r²SCAN gives Sr3TiO5 (strontium titanium oxide) [I4/mcm, no. 140] a Bader volume averaged over Sr sites of 16.7 Å³, a Bader volume averaged over Ti sites of 8.0 Å³ and a Bader volume averaged over O sites of 15.6 Å³.
r2SCAN+U gives Sr2VF6 (strontium vanadium fluoride) [P21/c, no. 14] a Bader volume averaged over Sr sites of 16.5 Å³, a Bader volume averaged over V sites of 9.7 Å³ and a Bader volume averaged over F sites of 15.4 Å³.